1. CaSe2Sn [No. 123]: rVV10 (remark: doubtful) ΔE_mix vs. Fm-3m SnSe and Fm-3m CaSe 2.368 meV/atom
2. Ca3Se4Sn [No. 221]: BEEF-vdW (remark: doubtful: the cell and its end members may not have kept one structure) ΔE_mix vs. Fm-3m SnSe and Fm-3m CaSe 10.83 meV/atom